First-principles data

Crystal; Space group; System; Method; Result
Co3B; Pnma; (110) surface; RPBE; "E_ad of N using RPBE -0.64 eV; E_ad of O using RPBE -0.81 eV; RPBE adsorption energy of N relative to that of O 0.17 eV"
K4FeCrO8; Cm; -; r2SCAN+U; formation energy per atom -1.73 eV/atom
Sr5NiPd3Cu; Cmc21; -; r2SCAN; formation energy per atom -0.36 eV/atom
MgCu2-type Ru2Sm; -; (111) face; RPBE; E_ad of N using RPBE -0.98 eV
rhombohedral BiSbCl6; R3; -; HSE06+D3; "computed minimum direct band gap 4.03 eV; mass density 3.60 g/cm3; signed distance to the hull of all other phases (positive above) 44 meV atom⁻¹"
Ir electrode separated from the Si(110) substrate by 2 AlP planes; -; -; LDA; "n-type Schottky barrier height 0.968 eV; base-10 logarithm of the density of mid-gap states 13.63 per eV and cm²; interfacial separation energy 2.27 J m-2"
monoclinic ordered Ir2In1.5Ga0.5B; C2; -; r2SCAN; "signed distance to the hull of all other phases (positive above) 39 meV atom⁻¹; DOS(E_F) 0.31 per eV per atom"
tetragonal HfPbF8; I-4m2; (101) face; r2SCAN+rVV10; "semi-local DFT ionization potential (IP) 10.79 eV; depth of the conduction band minimum below the vacuum level in semilocal DFT 7.69 eV"